Computed values

When La3SrBa2N3O3 [Cm] is calculated with PBEsol (remark: doubtful: it relaxed to a cell whose proportions differ from the given one's by over 8%), the formation energy from the elements is -1.98 eV atom⁻¹.
We ran LDA on AuCaO2 [C2/m] and found that its electron effective mass m* is 0.33 m₀.
When Ga2Ag2SeTe3 [C2] is calculated with HSE06, the crystal density is 5.771 g cm⁻³, the average nearest-neighbour interatomic distance is 2.579 Å, the unit-cell edge length a is 13.31 Å, the b-axis length is 6.335 Å, the c lattice constant is 6.256 Å and the lattice angle β of the conventional cell is 117.0 deg.
When RuLaGe3 [I4mm] is calculated with PBEsol, the electron-phonon resistivity at 300 K is 25.1 micro-ohm cm.